Calculated properties

According to r²SCAN, a (11-20) slab of KTlBiF6 (P3) has a surface energy γ of 0.35 J/m^2.
At the r²SCAN level, W3Ni (P-1) shows a formation energy from the elements of 0.03 eV atom⁻¹.
According to r2SCAN+U, MoSbO4 (P-42_1m) (remark: not an altermagnet) has a current spin polarization along the optimal direction of 0.00 %, a maximum altermagnetic spin splitting of 0.00 eV and a mean altermagnetic band splitting of 0.000 eV.
According to PBEsol+DMFT at 600 K with a fixed double counting, Ca3Fe2B4C4As2 (C2) (double counting: fixed, bands: pbesol, kelvin: 600) has a share of the density of states projected onto magnetic ions at the poorer gap edge in dynamical mean-field theory (0 if there is no gap or a wide band sets it) of 0.00 %.